First-principles data

With PBEsol+DMFT, we obtain for a (010) film of Cr2O3 (about 8 Å thick) (remark: not the ground state) a largest persistent d-electron local moment in the paramagnet of 2.888 μ_B and a max. instantaneous d moment of 3.029 μ_B.

Calculations on a Cd-on-Ag substitution (CdAg) (next to 6 Ag and 6 Co) in Co$_{5}$Ag$_{3}$ (space group P1) (on 1 of 12 sublattice sites) with r2SCAN yield a DOS within ~0.4 eV of E$_{F}$ of 0.708 states/eV per atom, a spin polarization near the Fermi level of -63.50 %, a total spin moment per cell of 36.6 μ_B and a largest single-site spin moment (m$_{max}$) of 1.960 μ_B.

With OFR2, we obtain for a neutral Sn-on-Au antisite defect (SnAu) in TiAu$_{2}$Sn (space group P4/mmm) (supercell size: 32 atoms, reference: pure elements) (remark: doubtful: it includes the strain energy of another functional's geometry) a defect formation enthalpy ΔH$_{f}$ of 0.10 eV.

Calculations on MnCu3N (space group Pm-3m) with LDA (remark: doubtful: it includes the strain energy of another functional's geometry) yield a formation energy referenced to the Pm$\bar{3}$m phases of Cu$_{4}$N and Mn$_{4}$N of 267.9 meV/atom.

With rev-vdW-DF2, we obtain for a sheet of LaOAt (space group P4/nmm) (2 layers) a cleavage energy E$_{cl}$ of 0.24 J/m^2.

Calculations on Sr$_{2}$In$_{3}$ (space group Fdd2) with PET-OMAD-S (machine-learned potential) yield a formation energy of -0.46 eV/atom.

Calculations on KLaYMnO$_{5}$ (space group Imm2) with HISS (remark: doubtful: the cell and its end members may not have kept one structure) yield a formation energy referenced to the Immm phases of KY$_{2}$MnO$_{5}$ and KLa$_{2}$MnO$_{5}$ of 13.83 meV/atom.

With PET-OMat-S (machine-learned potential), we obtain for a Ga-on-B substitution (GaB) in Fe$_{2}$Rh$_{6}$B (space group Fm$\bar{3}$m) (on 1 of 4 sublattice sites) a substitution energy of 4.28 eV.

Calculations on a neutral Te vacancy (VTe) (site 7 of 7) in Mg$_{2}$CdHg$_{4}$Te$_{7}$ (space group Cm) (supercell size: 42 atoms, reference: pure elements) with WC (remark: doubtful: it includes the strain energy of another functional's geometry) yield a defect formation enthalpy ΔH$_{f}$ of 3.52 eV.

Calculations on a neutral O interstitial defect (O$_\text{i}$) in Nb$_{4}$B$_{2}$SnGe (space group P$\bar{6}$m2) (supercell size: 32 atoms) with MS0 yield a DOS within ~0.4 eV of E$_{F}$ of 0.424 states/eV per atom.

With vdW-DF-cx, we obtain for Rb2Cd2OSe2 (space group C2/m) a calculated largest eigenvalue gap in the neighborhood of the Fermi level of 1.438 eV and a calculated energy gap between occupied and unoccupied states of 1.438 eV.

Calculations on a neutral Ta-on-Hf antisite defect (TaHf) (site 2 of 2) in Hf$_{3}$TaSe$_{8}$ (space group P$\bar{3}$m1) (supercell size: 36 atoms) with r²SCAN+D3(BJ) yield a DOS within ~0.4 eV of E$_{F}$ of 0.317 states/eV per atom.

With PBEsol+DMFT, we obtain for Sr$_{4}$Ni$_{4}$Sb$_{3}$AsN$_{2}$ (space group P1) a largest persistent d-electron local moment in the paramagnet of 0.106 μ_B, a max. instantaneous d moment of 1.065 μ_B and a QP mass enhancement of 1.263.

With PBEsol, we obtain for the (10$\bar{1}$1) surface of Rh$_{2}$NiAl$_{4}$ (space group R$\bar{3}$m) (14.1 Å thick film) a workfunction of 4.21 eV.

With HSE06, we obtain for the (0 1 0) surface of MgBeSe$_{2}$ (space group Cm) (3.8 Å thick film) an electron affinity (EA) of 2.59 eV.

Calculations on In substituting for Ag in DyAgCu4 (space group F-43m) (1 in 4) with v2-sregTM (remark: doubtful: the cells may be in different spin or electronic states, so their differences needn't come from the stated change) yield a DOS within ~0.4 eV of E$_{F}$ of 0.818 states/eV per atom, a spin polarization near the Fermi level of -45.56 %, a total spin moment per cell of 19.78 μ_B and a largest single-site spin moment (m$_{max}$) of 4.768 μ_B.

Calculations on the (1 1 0) surface of AgIn$_{4}$ (space group I4/mmm) (7.0 Å thick film) with HSE06 yield a calculated E$_{g}$ of 0.00 eV.

Calculations on the (1 0 0) surface of In$_{4}$GaAs$_{2}$Sb$_{3}$ (space group I$\bar{4}$m2) (4.4 Å thick film) with AM05 yield an ionization potential (IP) of 4.56 eV.

Calculations on an ultrathin sheet of UNI (space group P4/nmm) (2 ML) with r²SCAN+D3(BJ) (remark: doubtful) yield a workfunction of 4.43 eV.

Calculations on Hf$_{3}$ZrTi$_{2}$Ag$_{6}$ (space group Cmm2) with r2SCAN yield a DOS within ~0.4 eV of E$_{F}$ of 0.531 states/eV per atom, a Hill-averaged shear modulus G$_{H}$ of 53.61 GPa, a Hill-averaged Young's modulus of 140.6 GPa, a formation energy referenced to the P4mm phases of HfZrAg$_{2}$ and HfTiAg$_{2}$ of 8.126 meV/atom, a Poisson's ratio ν$_{H}$ in the Hill approximation of 0.311 and a polycrystalline longitudinal sound velocity of 4.381 km s⁻¹.

Calculations on a neutral Si vacancy (VSi) (next to 6 Cu and 3 Mg) in MgCuSi (space group P31m) (supercell size: 27 atoms, reference: pure elements) with r2SCAN yield a defect formation enthalpy ΔH$_{f}$ of 0.33 eV.

Calculations on the (010) surface of BaMg2S3 (space group Immm) (12.9 Å film) with HSE06 yield an electron affinity (EA) of 2.56 eV.

With PBEsol, we obtain for Fe$_{3}$NiGa$_{12}$ (space group Amm2) a calculated E$_{g}$ of 0.00 eV.

Calculations on a neutral Nb vacancy (site 2 of 3) in Nb4WCr3N4 (space group Amm2) (24-atom cell) with r2SCAN yield a DOS within ~0.4 eV of E$_{F}$ of 0.400 states/eV per atom.

With r2SCAN, we obtain for the (1 1 0) surface of ZrTa$_{2}$NbN$_{4}$ (space group P4mm) (4.4 Å thick film) a DOS within ~0.2 eV of E$_{F}$ of 0.511 states/eV per atom.

With vdW-DF-cx, we obtain for Ge substituting for Al in SrNi3Al2 (space group P6/mmm) (1 in 12) (remark: doubtful: it includes the strain energy of another functional's geometry) a substitution energy of -0.12 eV.

With r2SCAN, we obtain for a Sb-on-Ge substitution (SbGe) in Pt$_{2}$Ge (space group I4/mmm) (on 1 of 8 sublattice sites) a DOS within ~0.4 eV of E$_{F}$ of 0.267 states/eV per atom.

Calculations on a neutral P-on-Cu antisite defect (PCu) (next to 10 Cu and 2 P) in Cu$_{8}$P (space group I4/mmm) (supercell size: 27 atoms) with BEEF-vdW yield a DOS within ~0.4 eV of E$_{F}$ of 0.311 states/eV per atom.

With PBEsol, we obtain for the (11$\bar{2}$0) surface of ordered Ag$_{3}$In$_{0.5}$Al$_{0.5}$ (space group R$\bar{3}$) (7.6 Å thick film) a workfunction of 4.38 eV.

With rVV10, we obtain for BaAu$_{4}$As$_{2}$ (space group C2/m) a calculated E$_{g}$ of 0.00 eV.

With optPBE-vdW, we obtain for the (0 0 1) surface of α-TeVO$_{4}$ (12.1 Å thick film) a magnetization M of 0.17 μ_B/atom.

Calculations on W substituting for In in In2Si2O7 (space group Fd-3m) (1 in 8) with TASK (remark: doubtful: the moment doesn't fit the electron count, so bands are partly filled on this k-mesh) yield a calculated largest eigenvalue gap in the neighborhood of the Fermi level of 2.346 eV and a calculated energy gap between occupied and unoccupied states of 0.000 eV.